{"compound": "potassium lanthanum fluoride", "space_group": "Pnma", "method": "r2SCAN0", "calculated electronic band gap [eV]": 10.65}
{"compound": "Cu4Au3", "space_group": "R-3m", "method": "r²SCAN", "magnetization M [Bohr magnetons per atom]": 0.00}
{"compound": "Ca2Bi2Se2S3", "space_group": "R-3m", "method": "r²SCAN", "calculated electronic band gap [eV]": 1.60}
{"compound": "BaAgCuTe2", "space_group": "P3m1", "method": "r2SCAN+rVV10", "magnetization M [Bohr magnetons per atom]": 0.00}
{"compound": "HgMn(SCN)4", "space_group": "I-4", "method": "r²SCAN", "max. atomic moment [μB]": 3.93, "saturation magnetisation μ_0M_s [T]": 0.00, "energy gain of the FM state over the most stable alternative spin configuration [meV per magnetic atom]": -1}
{"compound": "LiMn2N2", "space_group": "Pc", "method": "r²SCAN", "remark": "the magnetic order is undecided", "max. atomic moment [μB]": 3.45, "saturation magnetisation μ_0M_s [T]": 0.00}
{"compound": "ThIrSi", "space_group": "I41md", "method": "GGA-PBE", "theoretical density [g/cc]": 11.88, "ΔE vs. competing phases [meV per atom]": -18, "cohesive energy per atom [eV/atom]": 7.08, "DOS(EF) [per eV per atom]": 0.80}
{"compound": "AgBeAsO4", "space_group": "R-3m", "method": "HSE", "calculated electronic band gap [eV]": 3.72}
{"compound": "Tl2ZnS2", "space_group": "Ibam", "method": "r2SCAN+rVV10", "ΔHf [eV/atom]": -0.56}
{"compound": "La2O2Br", "space_group": "Cmcm", "method": "r2SCAN+rVV10", "volume per atom [Å³/atom]": 23.4}
{"compound": "cubic perovskite rubidium cobalt fluoride", "system": "double counting: following, kelvin: 600", "method": "PBEsol+DMFT at 600 K", "magnetic-ion contribution to the states at the poorer edge of the DMFT gap (0 if there is no gap or a wide band sets it) [%]": 96, "DMFT lasting moment m averaged over the Co sites [μB]": 2.9}
{"compound": "YCu3S3", "space_group": "R-3", "method": "GGA-PBE", "theoretical density [g/cc]": 5.02, "ΔE vs. competing phases [meV per atom]": -3, "cohesive energy per atom [eV/atom]": 4.28, "observed": "YCu3S3 (trigonal, P-3): density = 4.7 g/cm³ (pycnometric)"}